When interstitial H in In4Sb3P (space group Pmm2) is calculated with r2SCAN+rVV10, the change in total magnetization of the cell upon insertion of one H atom is 0.00 Bohr magnetons.